* WVC2 (P-3m1): PBEsol V/N 10 Å³/atom